First-principles data

We ran HSE06 on r²SCAN geometries on an O atom (bonded to 2 In and 1 Zn at 1.96 to 2.16 Å) in amorphous In-Zn-O with In:Zn = 5:1 (defect-free, quenched sample 4) (remark: such values missed their lab check; a learned potential made the glass) and found that its nuclear quadrupole coupling constant C_Q of ¹⁷O is -4.30 MHz.
We ran HSE06 on r²SCAN geometries on an O atom (bonded to 1 Ga and 2 Zn; 3.11 Å from the defect) at interstitial H (charge -1; as a hydroxyl; nearest metals Zn at 2.4 Å, Ga at 2.5 Å, Ga at 2.6 Å, Zn at 2.6 Å and Ga at 2.9 Å) in amorphous Ga-Zn-O with Ga:Zn = 1:1 (remark: such values missed their lab check; a learned potential made the glass; metals trap two of the electrons; the sign means little, as η is near 1) and found that its nuclear quadrupole coupling constant C_Q of ¹⁷O is 4.37 MHz.
When an O atom (bonded to 1 Ga and 3 Zn; 3.06 Å from the defect) at an O vacancy (charge 0; the missing O was bonded to 1 Ga and 2 Zn; nearest metals Zn at 1.3 Å, Ga at 1.6 Å, Ga at 2.8 Å, Zn at 2.9 Å and Zn at 3.4 Å) in a-InGaZnO (In:Ga:Zn = 1:3:6) is calculated with r2SCAN meta-GGA (remark: such values missed their lab check; a learned potential made the glass; the sign means little, as η is near 1), the nuclear quadrupole coupling constant C_Q of ¹⁷O is 2.90 MHz and the η (EFG) is 0.93.
When an O atom (bonded to 3 In and 1 Ga; 3.99 Å from the defect) at interstitial H (charge +1; as a hydroxyl; nearest metals Ga at 2.2 Å, In at 2.6 Å, In at 2.6 Å, In at 2.7 Å and In at 2.7 Å) in amorphous In-Ga-O with In:Ga = 3:1 is calculated with r2SCAN meta-GGA (remark: such values missed their lab check; a learned potential made the glass), the nuclear quadrupole coupling constant C_Q of ¹⁷O is 2.61 MHz and the η (EFG) is 0.48.
We ran LAK on r²SCAN geometries on an O atom (bonded to 1 In and 2 Ga; 3.03 Å from the defect) at an O vacancy (charge 0; the missing O was bonded to 3 Ga; nearest metals Ga at 1.4 Å, Ga at 1.7 Å, Ga at 2.4 Å, Ga at 3.5 Å and In at 3.6 Å) in amorphous In-Ga-Zn oxide (In:Ga:Zn = 1:4:1) (remark: such values missed their lab check; a learned potential made the glass) and found that its nuclear quadrupole coupling constant C_Q of ¹⁷O is 4.88 MHz.
We ran HSE06 on r²SCAN geometries on an O atom (bonded to 1 In, 1 Ga and 2 Zn; 3.28 Å from the defect) at an O vacancy (charge 0; the missing O was bonded to 2 In and 1 Ga; nearest metals In at 1.4 Å, In at 2.3 Å, Ga at 2.4 Å, In at 3.1 Å and Zn at 3.2 Å) in a-InGaZnO₄ cooled at a rate of 3 × 10¹² K/s (remark: such values missed their lab check; a learned potential made the glass) and found that its nuclear quadrupole coupling constant C_Q of ¹⁷O is -2.20 MHz.
When an O atom (bonded to 1 In and 2 Ga; 3.36 Å from the defect) at an O vacancy (charge +2; the missing O was bonded to 2 In, 1 Ga and 1 Zn; nearest metals In at 2.3 Å, In at 2.6 Å, Zn at 2.7 Å, Ga at 2.7 Å and In at 3.4 Å) in amorphous In-Ga-Zn oxide (In:Ga:Zn = 2:3:1) is calculated with HSE06 on r²SCAN geometries (remark: such values missed their lab check; a learned potential made the glass), the nuclear quadrupole coupling constant C_Q of ¹⁷O is 6.09 MHz.
When an O atom (bonded to 4 Zn; 3.53 Å from the defect) at interstitial H (charge +1; as a hydroxyl; nearest metals In at 2.5 Å, Zn at 2.5 Å, Zn at 2.6 Å, Zn at 2.8 Å and Zn at 2.8 Å) in amorphous In-Zn-O with In:Zn = 1:5 is calculated with HSE06 on r²SCAN geometries (remark: such values missed their lab check; a learned potential made the glass; includes a lasting rearrangement of the glass; the sign means little, as η is near 1), the nuclear quadrupole coupling constant C_Q of ¹⁷O is 2.02 MHz.
We ran HSE06 on r²SCAN geometries on an O atom (bonded to 1 In and 2 Ga; 2.85 Å from the defect) at an O vacancy (charge 0; the missing O was bonded to 1 In and 2 Ga; nearest metals Ga at 1.5 Å, In at 1.8 Å, Ga at 2.3 Å, Ga at 3.2 Å and Ga at 3.4 Å) in amorphous In-Ga-O with In:Ga = 1:5 (remark: such values missed their lab check; a learned potential made the glass) and found that its nuclear quadrupole coupling constant C_Q of ¹⁷O is 6.23 MHz.
When an O atom (bonded to 1 In and 3 Zn; 3.84 Å from the defect) (the higher in coupling of 2 such) at an O vacancy (charge +2; the missing O was bonded to 4 Zn; nearest metals Zn at 2.2 Å, Zn at 2.4 Å, Zn at 2.5 Å, Zn at 2.8 Å and Zn at 3.5 Å) in amorphous In-Zn-O with In:Zn = 1:3 is calculated with r2SCAN meta-GGA (remark: such values missed their lab check; a learned potential made the glass; the sign means little, as η is near 1), the nuclear quadrupole coupling constant C_Q of ¹⁷O is -2.36 MHz and the η (EFG) is 0.94.
We ran HSE06 on r²SCAN geometries on an O atom (bonded to 2 In and 1 Ga; 3.61 Å from the defect) at interstitial H (charge +1; as a hydroxyl; nearest metals Ga at 2.4 Å, Ga at 2.4 Å, In at 2.8 Å, In at 2.9 Å and Ga at 3.0 Å) in amorphous In-Ga-O with In:Ga = 1:1 (remark: such values missed their lab check; a learned potential made the glass; includes a lasting rearrangement of the glass) and found that its nuclear quadrupole coupling constant C_Q of ¹⁷O is 6.60 MHz.
When an O atom (bonded to 2 Ga and 1 Zn; 3.13 Å from the defect) at an O vacancy holding one H (charge -1; as H on metal; the missing O was bonded to 2 Ga and 1 Zn; nearest metals Ga at 1.4 Å, Zn at 1.8 Å, Ga at 2.2 Å, Ga at 3.1 Å and Ga at 3.2 Å) in amorphous Ga-Zn-O with Ga:Zn = 2:1 is calculated with HSE06 on r²SCAN geometries (remark: such values missed their lab check; a learned potential made the glass; metals trap two of the electrons), the nuclear quadrupole coupling constant C_Q of ¹⁷O is 4.27 MHz.
When an O atom (bonded to 1 Ga and 3 Zn; 3.74 Å from the defect) at interstitial H (charge -1; as H on metal; nearest metals Zn at 1.6 Å, Zn at 1.8 Å, Ga at 3.2 Å, Ga at 3.4 Å and Zn at 3.5 Å) in amorphous Ga-Zn-O with Ga:Zn = 1:2 is calculated with r2SCAN meta-GGA (remark: such values missed their lab check; a learned potential made the glass; usually not the lowest form at this charge; includes a lasting rearrangement of the glass), the nuclear quadrupole coupling constant C_Q of ¹⁷O is -1.91 MHz and the η (EFG) is 0.25.
We ran LAK on r²SCAN geometries on an O atom (bonded to 2 In and 2 Zn; 3.82 Å from the defect) at interstitial H (charge +1; as a hydroxyl; nearest metals Zn at 2.3 Å, Zn at 2.3 Å, Zn at 2.6 Å, In at 2.6 Å and In at 2.8 Å) in amorphous In-Zn-O with In:Zn = 1:1 (remark: such values missed their lab check; a learned potential made the glass) and found that its nuclear quadrupole coupling constant C_Q of ¹⁷O is 3.21 MHz.
We ran r2SCAN meta-GGA on an O atom (bonded to 2 In and 2 Zn; 3.36 Å from the defect) (the higher in coupling of 2 such) at an O vacancy (charge +2; the missing O was bonded to 2 In and 2 Zn; nearest metals Zn at 2.3 Å, Zn at 2.3 Å, In at 2.7 Å, In at 3.0 Å and Zn at 3.0 Å) in amorphous In-Zn oxide (In:Zn = 1:2) (remark: such values missed their lab check; a learned potential made the glass) and found that its nuclear quadrupole coupling constant C_Q of ¹⁷O is 2.05 MHz and its η (EFG) is 0.88.
When an O atom (bonded to 4 In at 2.14 to 2.30 Å) in a-InGaZnO (In:Ga:Zn = 2:1:3) (defect-free, quenched sample 4) is calculated with r2SCAN meta-GGA (remark: such values missed their lab check; a learned potential made the glass), the nuclear quadrupole coupling constant C_Q of ¹⁷O is 2.28 MHz and the η (EFG) is 0.77.
When an O atom (bonded to 2 In and 1 Ga at 2.07 to 2.28 Å) in a-InGaZnO (In:Ga:Zn = 10:1:1) (defect-free, quenched sample 7) is calculated with r2SCAN meta-GGA (remark: such values missed their lab check; a learned potential made the glass), the nuclear quadrupole coupling constant C_Q of ¹⁷O is -4.15 MHz and the η (EFG) is 0.60.
We ran LAK on r²SCAN geometries on an O atom (bonded to 2 Ga and 1 Zn; 3.41 Å from the defect) at an O vacancy with one H 3.9 Å away (charge -1; as H on metal; the missing O was bonded to 1 In and 2 Ga; the metals nearest to the vacant site are In at 1.4 Å, Ga at 1.7 Å, Zn at 2.2 Å, Ga at 2.8 Å and Zn at 3.6 Å) in a-InGaZnO (In:Ga:Zn = 1:2:1) (remark: such values missed their lab check; a learned potential made the glass; metals trap two of the electrons, and in HSE06 such forms are almost never as stable as charge +1) and found that its nuclear quadrupole coupling constant C_Q of ¹⁷O is 4.55 MHz.
When an O atom (bonded to 3 In and 1 Zn; 2.71 Å from the defect) at an O vacancy (charge 0; the missing O was bonded to 3 In and 2 Zn; nearest metals In at 1.5 Å, In at 2.3 Å, In at 2.4 Å, Zn at 2.4 Å and Zn at 2.5 Å) in a-InGaZnO (In:Ga:Zn = 4:1:1) is calculated with r2SCAN meta-GGA (remark: such values missed their lab check; a learned potential made the glass), the nuclear quadrupole coupling constant C_Q of ¹⁷O is -1.95 MHz and the η (EFG) is 0.81.
When an O atom (bonded to 2 In and 2 Ga; to 1 In and 2 Ga without the defect; 2.98 Å from the defect) at an O vacancy holding one H (charge +1; as H on metal; the missing O was bonded to 1 In and 2 Zn; nearest metals Zn at 1.9 Å, Zn at 1.9 Å, In at 2.8 Å, Ga at 3.2 Å and Ga at 3.4 Å) in a-InGaZnO (In:Ga:Zn = 1:1:2) is calculated with HSE06 on r²SCAN geometries (remark: such values missed their lab check; a learned potential made the glass), the nuclear quadrupole coupling constant C_Q of ¹⁷O is -3.43 MHz.
We ran r2SCAN meta-GGA on an O atom (bonded to 1 In and 2 Ga; 3.89 Å from the defect) at interstitial H (charge -1; as H on metal; nearest metals In at 1.9 Å, In at 1.9 Å, Zn at 2.3 Å, In at 2.7 Å and Ga at 3.3 Å) in a-InGaZnO (In:Ga:Zn = 3:2:1) (remark: such values missed their lab check; a learned potential made the glass; usually not the lowest form at this charge) and found that its nuclear quadrupole coupling constant C_Q of ¹⁷O is 4.88 MHz and its η (EFG) is 0.17.
When an O atom (bonded to 3 In and 1 Zn; 3.01 Å from the defect) at an O vacancy with one H 2.9 Å away (charge -1; as H on metal; the missing O was bonded to 2 Ga and 1 Zn; the metals nearest to the vacant site are In at 2.1 Å, In at 2.1 Å, Zn at 2.2 Å, Zn at 3.3 Å and Ga at 3.4 Å) in a-InGaZnO (In:Ga:Zn = 2:1:2) is calculated with LAK on r²SCAN geometries (remark: such values missed their lab check; a learned potential made the glass; it may ionize in a larger cell; metals trap two of the electrons, and in HSE06 such forms are almost never as stable as charge +1; includes a lasting rearrangement of the glass; the sign means little, as η is near 1), the nuclear quadrupole coupling constant C_Q of ¹⁷O is -1.66 MHz.
We ran HSE06 on r²SCAN geometries on an O atom (bonded to 3 In at 2.08 to 2.18 Å) in a-InGaZnO (In:Ga:Zn = 3:1:1) (defect-free, quenched sample 7) (remark: such values missed their lab check; a learned potential made the glass) and found that its nuclear quadrupole coupling constant C_Q of ¹⁷O is 4.86 MHz.
We ran r2SCAN meta-GGA on an O atom (bonded to 3 In and 1 Zn; 3.96 Å from the defect) at an O vacancy (charge +2; the missing O was bonded to 2 In, 1 Ga and 1 Zn; nearest metals In at 2.1 Å, Zn at 2.3 Å, Ga at 2.5 Å, In at 2.7 Å and In at 3.4 Å) in a-InGaZnO (In:Ga:Zn = 4:2:3) (remark: such values missed their lab check; a learned potential made the glass) and found that its nuclear quadrupole coupling constant C_Q of ¹⁷O is -3.19 MHz and its η (EFG) is 0.17.
When an O atom (bonded to 3 Ga; to 1 In and 2 Ga without the defect; 3.43 Å from the defect) at an O vacancy (charge +2; the missing O was bonded to 3 Ga; nearest metals Ga at 2.0 Å, Ga at 2.1 Å, Ga at 2.2 Å, In at 3.2 Å and Ga at 3.7 Å) in amorphous In-Ga-O with In:Ga = 1:2 is calculated with r2SCAN meta-GGA (remark: such values missed their lab check; a learned potential made the glass; includes a lasting rearrangement of the glass), the nuclear quadrupole coupling constant C_Q of ¹⁷O is 4.64 MHz and the η (EFG) is 0.60.
We ran LAK on r²SCAN geometries on an O atom (bonded to 3 Ga; 3.42 Å from the defect) at an O vacancy (charge +2; the missing O was bonded to 2 Ga and 1 Zn; nearest metals Ga at 2.0 Å, Ga at 2.1 Å, Zn at 2.5 Å, Ga at 3.6 Å and Zn at 3.7 Å) in amorphous Ga-Zn oxide (Ga:Zn = 5:1) (remark: such values missed their lab check; a learned potential made the glass) and found that its nuclear quadrupole coupling constant C_Q of ¹⁷O is 4.33 MHz.
We ran r2SCAN meta-GGA on an O atom (bonded to 1 In, 1 Ga and 2 Zn at 1.88 to 2.17 Å) in amorphous In-Ga-Zn oxide (In:Ga:Zn = 5:1:6) (defect-free, quenched sample 5) (remark: such values missed their lab check; a learned potential made the glass) and found that its nuclear quadrupole coupling constant C_Q of ¹⁷O is -1.73 MHz and its η (EFG) is 0.41.
We ran r2SCAN meta-GGA on an O atom (bonded to 1 In and 3 Zn; to 2 In and 2 Zn without the defect; 3.47 Å from the defect) at an O vacancy (charge 0; the missing O was bonded to 3 In; nearest metals In at 1.7 Å, In at 2.3 Å, In at 2.5 Å, In at 3.0 Å and In at 3.2 Å) in amorphous In-Zn-O with In:Zn = 2:1 (remark: such values missed their lab check; a learned potential made the glass; the structure isn't a minimum in HSE06) and found that its nuclear quadrupole coupling constant C_Q of ¹⁷O is 4.33 MHz and its η (EFG) is 0.57.